Simulation summary

formula & space group & system & theory & calculated band gap [eV] \\
\hline
V$_{4}$AuAlC$_{2}$ (vanadium gold aluminum carbide) & P$\bar{6}$m2 & (11$\bar{2}$0) facet, 7.2 Å film & HSE06 hybrid DFT & 0.00 \\